First-principles data

With revPBE, we obtain for rhombohedral LaSc2In2N5 in R3m a hole eff. mass (directional harmonic avg.) of 0.610 m0.

Calculations on Sr2AlTaO6 in P4/mmm with DFT-PBEsol (remark: doubtful) yield a hole eff. mass (directional harmonic avg.) of 1.226 m0.

With DFT-PBE, we obtain for monoclinic NaLaZr2O6 in Cm a hole eff. mass (directional harmonic avg.) of 1.429 m0.

With mBJ, we obtain for In3AlN4 in Pm (+2% uniaxial strain along [100]) a hole eff. mass (directional harmonic avg.) of 0.466 m0.

With GFN1-xTB (tight binding), we obtain for HfTi3O8 in P2 (+1% biaxial strain in the (001) plane) a hole eff. mass (directional harmonic avg.) of 1.190 m0, an energy difference ΔE with respect to the unstrained lattice of 1.167 meV per atom and a mean in-plane stress σ_∥ (positive = tensile) of 1.892 GPa.

With DFT (LDA), we obtain for TiSiC2 in P3m1 (at 12 GPa) (remark: doubtful) a hole eff. mass (directional harmonic avg.) of 1.423 m0.

With revTPSS, we obtain for tetragonal Ba2TiSnO6 in P4/mmm (+1.5% uniaxial strain parallel to [100]) (remark: doubtful) a hole eff. mass (directional harmonic avg.) of 1.093 m0.

Calculations on cubic BaSrHfGeO6 in F-43m with SCAN (remark: doubtful) yield a hole eff. mass (directional harmonic avg.) of 1.179 m0.

With WC, we obtain for orthorhombic CdZn3O4 in Amm2 (with the lattice vectors of MgZn3O4) a hole eff. mass (directional harmonic avg.) of 0.292 m0.

With DFT-PBEsol, we obtain for CdZn2SeTe2 in Cm (-2.4% biaxial strain in the (010) plane) a hole eff. mass (directional harmonic avg.) of 0.185 m0, an energy difference ΔE with respect to the unstrained lattice of 9.256 meV per atom and a mean in-plane stress σ_∥ (positive = tensile) of -2.224 GPa.

Calculations on monoclinic In2GaN3 in Cm (-1.5% equibiaxial strain in (010), other strain components zero) with DFT-PBEsol yield a hole eff. mass (directional harmonic avg.) of 0.151 m0, an energy difference ΔE with respect to the unstrained lattice of 7.435 meV per atom and a mean in-plane stress σ_∥ (positive = tensile) of -5.605 GPa.

Calculations on trigonal Al3PAsSb in P3m1 (6 GPa) with PBE+D2 yield a hole eff. mass (directional harmonic avg.) of 0.261 m0.

Calculations on tetragonal Pb3Zr2O7 in I4/mmm with DFT-PBE yield a hole eff. mass (directional harmonic avg.) of 0.570 m0.

Calculations on Li4ZrS3O in Cmc21 (+1.6% uniaxial strain along [100], other dimensions held) with DFT-PBE yield a hole eff. mass (directional harmonic avg.) of 1.215 m0, an energy difference ΔE with respect to the unstrained lattice of 0.716 meV per atom and a uniaxial stress (tension positive) of 1.001 GPa.

With DFT (r2SCAN), we obtain for monoclinic HfTiF8 in P2 (remark: doubtful) a hole eff. mass (directional harmonic avg.) of 6.155 m0.

With r2SCAN+rVV10, we obtain for kalininite (zinc thiochromite) a hole eff. mass (directional harmonic avg.) of 1.810 m0 and a maximum site-projected spin moment of 2.756 μB.

Calculations on hexagonal In2SeS in P-6m2 (biaxial ε_∥ = +1%, (0001) plane) with rev-vdW-DF2 (remark: doubtful: the gap is so narrow that the bands may be inverted) yield a hole eff. mass (directional harmonic avg.) of 0.083 m0.

With DFT-PBE, we obtain for trigonal CaSnPbCl6 in P312 (+2.4% equibiaxial strain in (0001), other strain components zero) a hole eff. mass (directional harmonic avg.) of 0.947 m0.

With AM05, we obtain for Al2ScN3 in P3m1 (+1.5% uniaxial strain along [1-100]) a hole eff. mass (directional harmonic avg.) of 2.132 m0.

Calculations on monoclinic Ge4SSe2Te in Pm (+1.5% uniaxial strain parallel to [001]) with DFT (LDA) (remark: doubtful) yield a hole eff. mass (directional harmonic avg.) of 0.484 m0.

With DFT-PBE, we obtain for trigonal aluminum phosphate in P3_121 (with the lattice vectors of FePO4) (remark: doubtful) a hole eff. mass (directional harmonic avg.) of 3.332 m0.

Calculations on Pb3ZrTi2O9 in P4mm (+2.25% biaxial strain in the (001) plane) with DFT-PBE yield a hole eff. mass (directional harmonic avg.) of 0.578 m0.

With revPBE, we obtain for cubic lithium bismuthide in Fm-3m (-2.25% uniaxial strain parallel to [111]) a hole eff. mass (directional harmonic avg.) of 0.160 m0, an energy difference ΔE with respect to the unstrained lattice of 2.535 meV per atom and a uniaxial stress (tension positive) of -1.885 GPa.

With DFT-PBEsol, we obtain for Pb2HfZrO6 in Fm-3m (on the lattice of Pb2HfTiO6) a hole eff. mass (directional harmonic avg.) of 0.412 m0.

Calculations on anatase hafnium oxide with GLLB-SC yield a hole eff. mass (directional harmonic avg.) of 1.144 m0.

Calculations on hexagonal magnesium sulfide in P6_3mc (biaxial ε_∥ = +1%, (0001) plane) with DFT (LDA) yield a hole eff. mass (directional harmonic avg.) of 0.639 m0, an energy difference ΔE with respect to the unstrained lattice of 1.330 meV per atom and a mean in-plane stress σ_∥ (positive = tensile) of 0.943 GPa.

With DFT-PBE, we obtain for monoclinic InGaAl2O6 in Cm (-3% [100] uniaxial strain, lateral dimensions fixed) (remark: doubtful) a hole eff. mass (directional harmonic avg.) of 0.882 m0.

With r2SCAN+D3(BJ)-ATM, we obtain for Ruddlesden-Popper Ba3Zr2S7 in I4/mmm (biaxial ε_∥ = -0.8%, (001) plane) a hole eff. mass (directional harmonic avg.) of 0.822 m0, an energy difference ΔE with respect to the unstrained lattice of 1.623 meV per atom and a mean in-plane stress σ_∥ (positive = tensile) of -1.246 GPa.

With DFT (LDA), we obtain for tetragonal SnCdO2 in P4mm a hole eff. mass (directional harmonic avg.) of 0.721 m0.

Calculations on Mo2SSe3 in P3m1 (+3.6% uniaxial strain along [0001]) with PBE+D3(BJ) yield a hole eff. mass (directional harmonic avg.) of 1.546 m0, an energy difference ΔE with respect to the unstrained lattice of 3.605 meV per atom and a uniaxial stress (tension positive) of 1.729 GPa.

With rev-vdW-DF2, we obtain for orthorhombic W3MoTe8 in Imm2 (remark: doubtful) a hole eff. mass (directional harmonic avg.) of 0.520 m0.

With WC, we obtain for trigonal Ge3SSeTe in P3m1 a hole eff. mass (directional harmonic avg.) of 0.290 m0.